{"formula": "reaction Ru(acac)3(g) + 3/2 CH3OH(g) → Ru(s) + 6 C2H4(g) + 3 CO2(g) + 3/2 HCHO(g)", "case": "acac: acetylacetonate", "xc": "RPBE//rev-vdW-DF2", "remark": "this method missed its lab check, putting depositions too far uphill", "electronic energy of reaction [eV]": 2.26, "reaction free energy at 200 °C with each gas at 1 bar [eV]": -4.29, "reaction free energy at 300 °C with each gas at 1 bar [eV]": -5.51, "reaction free energy at 400 °C with each gas at 1 bar [eV]": -6.72}
{"formula": "(Zn, Mo) co-doped monoclinic ZrO2 (P21/c) with 3.12% Zn and 3.12% Mo on the cation sites", "case": "fully relaxed, single Zr30ZnMoO64 SQS", "xc": "GGA-PBEsol", "remark": "not checked against measurements", "direction-averaged optical permittivity": 5.45}
{"formula": "SiCl2 on Si-terminated TaSi2(10-12)", "xc": "r2SCAN+rVV10//rev-vdW-DF2", "remark": "the same calculation in rev-vdW-DF2 missed its lab check on binding energies", "harmonic-oscillator adsorption free energy at 10 Pa, 200 °C [eV]": -1.03, "harmonic-oscillator adsorption free energy at 10 Pa, 300 °C [eV]": -0.78, "harmonic-oscillator adsorption free energy at 10 Pa, 400 °C [eV]": -0.53}
{"formula": "gaseous HfCl3(OtBu)⁻", "case": "doublet, anion of: (tert-butoxo)trichlorohafnium", "xc": "ωB97X-D3(BJ)", "energy of zero-point vibrations [eV]": 3.498}
{"formula": "a-In–Ga–Zn–O with cation ratio In:Ga:Zn = 3:1:2", "case": "O atom (bonded to 2 In and 1 Ga; to 3 In and 1 Ga without the defect; 2.77 Å from the defect) at an O vacancy (charge 0; the missing O was bonded to 2 In and 1 Ga; nearest metals In at 1.7 Å, In at 1.9 Å, Ga at 2.3 Å, In at 3.3 Å and In at 3.7 Å)", "xc": "r2SCAN meta-GGA", "remark": "such values missed their lab check; a learned potential made the glass; it may ionize in a larger cell", "electric quadrupole coupling constant C_Q of the O-17 nucleus [MHz]": -4.29, "electric-field-gradient (EFG) asymmetry η": 0.58}
{"formula": "Li2Pd", "sg": "P6/mmm", "case": "cell and coordinates from the r²SCAN meta-GGA", "xc": "GGA-PBEsol", "remark": "the lattice has imaginary phonons at 295 K in one or more functionals", "product of bulk resistivity and electron mean free path for current along a, with constant mean free path [×10⁻¹⁶ Ω m²]": 20.6, "c-axis ρ₀λ figure of merit in the constant-mean-free-path approximation [×10⁻¹⁶ Ω m²]": 7.29, "resistivity-mean free path product ρλ in the constant-λ approximation (from the orientationally averaged conductivity) [×10⁻¹⁶ Ω m²]": 12.8}
{"formula": "wurtzite-structure GaN with 12.5% cation-site occupancy by germanium and 4.17% charge-compensating metal-site vacancies", "case": "0 GPa, one Ga40Ge6N48 quasirandom supercell, spatially uniform +P to −P switching through P6_3/mmc", "xc": "DFT-LDA", "remark": "not checked against measurements", "polarization switching barrier [meV per formula unit]": 415.3, "end-point energy difference of the switching path (final minus initial) at fixed dopant arrangement [meV per formula unit]": 8.4, "c-axis spontaneous polarization, half the polarization change on switching [μC/cm²]": 137.0}
{"formula": "amorphous InGaZnO4 with a low mass density of 5.24 g cm⁻³", "case": "24 Ga atoms, quenched structure 5, no defects", "xc": "HSE06 on r2SCAN geometries", "remark": "such values missed their lab check; a learned potential made the glass", "avg. ⁷¹Ga QCC magnitude (C_Q, all sites) [MHz]": 15.4, "average absolute ⁷¹Ga NQCC (C_Q) across the 23 sites bonded to 4 O atoms [MHz]": 15.5}
{"formula": "one Au atom on free-standing pristine monolayer 1H-WSe2, at 6% biaxial tension", "xc": "HSE06+rVV10 on r2SCAN+rVV10 geometries", "remark": "the same calculation in r2SCAN+rVV10 missed its lab check", "binding strength at the deepest site, measured from the isolated atom (positive if bound) [eV]": 0.85, "penetration transition-state energy vs. free atom [eV]": 0.24}
{"formula": "gaseous As(OH)2⁺", "case": "singlet, cation of: dihydroxoarsenic", "xc": "ωB97X-D3(BJ)", "charge on the As atom from Hirshfeld population analysis (HPA) [e]": 0.87, "min. Hirshfeld charge, single OH ligand [e]": 0.05, "maximum OH ligand charge (Hirshfeld) [e]": 0.08}
{"formula": "Pbcn ZrO2 (101) slab in vacuum (5 cation layers)", "case": "indexing cell: 5.0 × 5.6 × 5.2 Å, adsorbates: none", "xc": "r2SCAN on r2SCAN+rVV10 geometries", "remark": "not checked against measurements; the Pbcn crystal isn't quite a minimum; the film left that phase as it relaxed, and what it became depends on the search", "slab energy in excess of the bulk crystal divided by the total area of both surfaces [J m-2]": 1.516, "energy above the bulk monoclinic (P21/c) polymorph [meV per cation]": 893.4, "absolute value of the vacuum-level discontinuity across the film [eV]": 0.94}
{"formula": "m-HfO2", "case": "O-site C, Wyckoff 4e, neighbour shell 3 × Hf + 1 × O, d_avg = 2.19 Å", "xc": "r2SCAN meta-GGA", "remark": "the spin is unsure", "no. of unpaired e⁻ (charge +4)": 0.0, "no. of unpaired e⁻ (charge +3)": 1, "no. of unpaired e⁻ (charge +2)": 0.0, "no. of unpaired e⁻ (charge +1)": 1, "no. of unpaired e⁻ (charge 0)": 2, "no. of unpaired e⁻ (charge -1)": 1}
{"formula": "N(CH3)3 loss from AlH2(N(CH3)3)* to give AlH2* + N(CH3)3* on nickel (111)", "xc": "optB88-vdW//rev-vdW-DF2", "remark": "the same calculation in rev-vdW-DF2 missed its lab check; only an estimate, as no saddle converged; a reactant or product has no intact minimum; further bonds break past the saddle", "forward barrier Ea,fwd, referenced to the adsorbed reactant [eV]": 1.15}
{"formula": "Al0.67Sc0.33N:Si with compensating cation vacancies, layered hexagonal with the layers fixed flat, cation-site fractions 12.5% Si and 4.17% vacant", "case": "fully relaxed, single Al24Sc16Si6N48 SQS", "xc": "r2SCAN meta-GGA", "remark": "not checked against measurements", "energy relative to the wurtzite phase [meV per formula unit]": 136.0}
{"formula": "breaking of the Sn-O bond in a cluster model of SnO2, Sn(OH)3-OSn(OH)3, on reaction with HF2⁻ in the aqueous phase", "case": "explicit solvation by 3 further H2O, 1 mol dm⁻³ etchant, mechanism in which the metal first coordinates the new ligand", "xc": "LC-ωPBE-D3(BJ)/SMD//B3LYP-D4", "remark": "this method missed its lab check; the metal has fewer neighbors than in many solids, so may react far more easily than its film; the metal may hold too few waters; ωB97M-V's barriers on metals are below measured ones; forms with a further bridge, which can be much lower, were left out", "ΔG‡ at 25 °C (maximum rise in G from the reactants or any prior minimum) [kJ/mol]": 44.6, "log10 of the Eyring rate constant per bond (s⁻¹) at 25 °C and 1 M etchant": 5.0}
{"formula": "CsCl-type NiAl(110) with 3.4 Cl/nm² at its interface with another CsCl-type NiAl(110)", "case": "bottom layer named first, in-plane close-packed directions parallel", "xc": "r2SCAN meta-GGA", "remark": "an idealized interface; a lower structure may exist", "Q_Bader/A of the Cl [e/nm²]": -2.8}
{"formula": "SiO2/4H-SiC (polar faces, model 2)", "case": "C atom (bonded to 4 Si at 1.88 to 1.98 Å; 2.0 Å from the defect's centre; 1.3 Å into the 4H-SiC from the interface at the Si face (0001) of 4H-SiC) at a Si dangling bond (backed by three C) (charge -1; 0.5 Å into the 4H-SiC from the interface at the Si face (0001) of 4H-SiC) in a stack", "xc": "r2SCAN ΔSCF on HSE06 geometries", "remark": "atoms' shifts narrowly missed their lab check; one small model of the interface", "C 1s binding energy shift with respect to the average in the interior of defect-free 4H-SiC [eV]": -0.64}
{"formula": "bare Ru(0001) as against amorphous SiO2 with 4.1 × 10¹⁴ OH/cm²", "case": "initial uptake of dicobalt hexacarbonyl tert-butylacetylene with no inhibitor, gas-phase precursor at a pressure of 10 Pa", "xc": "transition-state theory on rev-vdW-DF2//r2SCAN+rVV10 (no better than guessing on published processes)", "remark": "this method missed its lab check on sticking probabilities; first steps on ideal surfaces, not a film's selectivity; one patch of a glass that a learned potential made; the limits are for a further step that takes 1 s or no time; the slab has a lower form; this approach missed its lab check on selectivity; uptake on Ru(0001) may be too high; uptake on SiO2 may be too low", "lower limit of log10 r_uptake(Ru(0001)) − log10 r_uptake(SiO2) at 150 °C": 13.6, "maximum log10 ratio of uptake rates, Ru(0001) over SiO2, at 150 °C (upper bound)": 15.1}
{"formula": "3R-MoS2", "sg": "R3m", "case": "Co on Mo's site, in the growth that favours it most, with chemical potentials relative to the elements of -0.9 eV for Co and -2.31 eV for Mo", "xc": "r2SCAN+rVV10 with HSE06 band edges", "remark": "not checked against measurements", "energy of formation for net charge +3 with the electron chemical potential at the VBM [eV]": 3.71, "energy of formation for net charge +2 with the electron chemical potential at the VBM [eV]": 3.02, "energy of formation for net charge +1 with the electron chemical potential at the VBM [eV]": 2.83, "energy of formation for net charge 0 with the electron chemical potential at the VBM [eV]": 2.81, "energy of formation for net charge -1 with the electron chemical potential at the VBM [eV]": 3.46, "energy of formation for net charge -2 with the electron chemical potential at the VBM [eV]": 4.43}
{"formula": "dissociative attachment of a free electron to GeHF2 (gas phase, products GeF2⁻ and H)", "xc": "r2SCAN-D4//ωB97X-D3(BJ)", "remark": "not checked against measurements", "0 K thermochemical threshold energy [eV]": 0.29}
{"formula": "parallel-plate capacitor of wurtzite-type AlN(0001) with both Ir(001) plates grounded", "case": "8 cation layers, fcc iridium pseudomorphic to the film, single ferroelectric domain, abrupt junctions", "xc": "r2SCAN+rVV10", "remark": "not checked against measurements", "out-of-plane zero-field polarization of the structure at the film center, relative to the layered hexagonal phase [μC/cm²]": 136.5, "electric displacement field at the center of the film [μC/cm²]": 137.8, "strain normal to the interface at the film's mid-thickness, taking bulk with the same in-plane lattice as zero [%]": 0.0, "average out-of-plane polar cation–anion displacement in the bulk [angstrom]": 0.59}
{"formula": "Ti substituting for one Si atom at a depth of 1.9 Å in Co/Si-terminated CoSi2(110)", "xc": "rev-vdW-DF2", "Δz of Ti from the topmost clean-surface atoms (positive outward) [angstrom]": -1.82, "off-site relaxation distance of titanium [angstrom]": 0.05, "nearest Ti–Co separation [angstrom]": 2.30, "nearest Ti–Si separation [angstrom]": 2.68, "atoms-in-molecules (AIM) charge of titanium [e]": 1.25, "maximum host-atom displacement [angstrom]": 0.10}
{"formula": "lone K atom on a substrate-free pristine 1T-HfS2 single layer", "case": "at the saddle point for penetration through the sheet", "xc": "r2SCAN+rVV10", "remark": "the spin state depends on the k-mesh", "Hirshfeld magnetic moment of K [μ_B]": 0.00, "spin moment of the whole cell (N↑ − N↓) [μ_B]": 1}
{"formula": "gaseous FeI(CO)4⁺", "case": "singlet, cation of: tetracarbonyliodoiron", "xc": "ωB97X-D3(BJ)", "largest C–Fe–I bond angle [°]": 158}